When a C substitutional on B in hexagonal boron nitride (spin magnetic moments of 1 and 0 μB in charge states 0 and -1, respectively) is calculated with DFT (r2SCAN), the mass-weighted lattice relaxation ΔQ between the 0 and -1 charge states is 1.81 amu^½ Å and the largest atomic displacement between the 0 and -1 charge states is 0.36 Å.

We ran DD-PBE0 on HSE06 geometries on an Al substitutional on La neighboring an Y substitutional on La in A-lanthana (charge -1, spin 1/2, about Cs symmetry, nucleus: La with 7 O at 2.37 to 2.82 Å, 5.21 Å from the atom with the most spin) (remark: the isotropic part lacks core polarization) and found that its isotropic HFCC for lanthanum-139 is -9.34 MHz and its anisotropic ¹³⁹La hyperfine coupling constant b (A∥ = a + 2b) is 3.88 MHz.

When the elementary step CCHCHCC* → CCHCHC* + C* on RuAl(110) with mixed Al/Ru termination is calculated with r²SCAN+rVV10//rev-vdW-DF2 (remark: the same calculation in rev-vdW-DF2 missed its lab check; the slab's lower magnetic state isn't used), the Ea from the adsorbed reactant is 1.09 eV.

We ran DFT (r2SCAN) on nitrogen trapped by the silicon vacancy in tungsten disilicide (I4/mmm, No. 139) (N adjacent to 1 Si and 4 W) and found that its closest N-Si contact is 1.75 Å, its closest N-W contact is 2.27 Å and its distance from N to the nearest ideal Si lattice site (vacant) is 1.02 Å.